DFT results

Q: What does r²SCAN+rVV10 give for the Cl1 La4 O8 P1 Si2 (100) surface [P2₁/m]?
A: The VBM depth below vacuum (semi-local functional) is 4.23 eV and the χ (semilocal DFT) is 1.80 eV.

Task: estimate the r²SCAN+U result for Cu3Ga2W2O12 [Pn-3].
Answer: formation energy from the elements -1.73 eV atom⁻¹